Crystal  Symmetry  Theory  Result
Hf2Ru3Sb2  R3m  DFT (r2SCAN)  cell volume per atom 18.1 Å3/atom
KPdPSe4  I4/mcm  r²SCAN+rVV10  mean energy of the filled selenium 4p states measured from the valence band edge -2.64 eV
orthorhombic magnesium cadmium oxide MgCd3O4  #47  DFT (r2SCAN)  effective mass of electrons along the crystallographic c axis 0.19 m_e; effective mass of electrons along the crystallographic b axis 0.20 m_e; electron effective mass along a 0.21 m_e
cubic Ti-Ir-Pd-Al compound TiIrPdAl  #216  DFT (r2SCAN)  Ti 3d orbital occupancy per atom 2.8; mean energy of the filled titanium 3d states measured from the Fermi level -2.98 eV; Ir 5d orbital occupancy per atom 8.1; mean energy of the filled iridium 5d states measured from the Fermi level -3.53 eV; Pd 4d orbital occupancy per atom 9.3; mean energy of the filled palladium 4d states measured from the Fermi level -4.18 eV
tetragonal Na5NiO2S  #123  DFT (r2SCAN)  mean Bader basin volume V_Bader of Na 9.8 Å³; mean Bader basin volume V_Bader of Ni 33.9 Å³; mean Bader basin volume V_Bader of O 18.3 Å³; mean Bader basin volume V_Bader of S 44.7 Å³
tetragonal Mo-Co-Ga compound MoCo3Ga2  #123  DFT (r2SCAN)  resistivity × MFP, worst axis 24.6 ×10⁻¹⁶ Ω m²
tetragonal Sr-Pt-In compound SrPt4In6  #121  DFT (r2SCAN)  CIE L* 79; CIE a* -4; CIELAB b* -4; chroma (C*_ab) 6
rhombohedral gadolinium tungsten oxide Gd6WO12  #148  DFT (r2SCAN)  bulk modulus K 150 GPa